DFT results

MgCoPtO4 in Imma | PBE+U | volume per atom 11.3 Å³ per atom
Ga1 In3 P4 in P-43m, -1.2% uniaxial strain parallel to [110] | DFT (PBEsol) | volume per atom 23.8 Å³ per atom
Al1 Rh4 Sb1 Zr2 in R-3m, (0001) biaxial strain, ε = -2% | MACE-MPA-0 (machine-learned potential) | volume per atom 16.5 Å³ per atom
Bi1 In1 N2 in P4/mmm | DFT (PBE) | volume per atom 15.3 Å³ per atom
Hf3Se2S4 in P-1 | PET-OMAD-S+D3(BJ) (machine-learned potential) | volume per atom 21.1 Å³ per atom
Mo1 S2 Se2 Sn1 in P3m1, (0001) biaxial strain, ε = +1.5% | rVV10 | volume per atom 22.6 Å³ per atom
C1 N3 V4 in P3m1, at a pressure of 4.5 GPa | DFT (PBE) | volume per atom 10.7 Å³ per atom
Zn3Sn5O8 in P4mm | DFT-LDA | volume per atom 16.1 Å³ per atom
Ag1 Al5 Mo1 W1 in P4/mmm, (100) biaxial strain, ε = +1.2% | EAM (force field) | volume per atom 17.2 Å³ per atom
Ga3PAs2 in I-4m2 | DFT (PBEsol) | volume per atom 21.8 Å³ per atom
O4 Si1 Ti1 in F-43m, relaxed from F-43m | DFT (PBEsol) | volume per atom 20.6 Å³ per atom
Ca1 Mg1 Se1 Te1 in R3m | PET-OMat-S (machine-learned potential) | volume per atom 26.6 Å³ per atom
Nb1 Ru2 Ti1 in P4/mmm | r2SCAN meta-GGA | volume per atom 15.2 Å³ per atom
Hf3NbO8 in Amm2 | PET-OMat-S (machine-learned potential) | volume per atom 11.2 Å³ per atom
Al1 Nb1 O6 Pb2 in Pmm2 | SevenNet-0+D3(BJ) (machine-learned potential) | volume per atom 12.6 Å³ per atom
C1 N2 Nb2 Ta1 in P3m1 | DFT (PBEsol) | volume per atom 10.8 Å³ per atom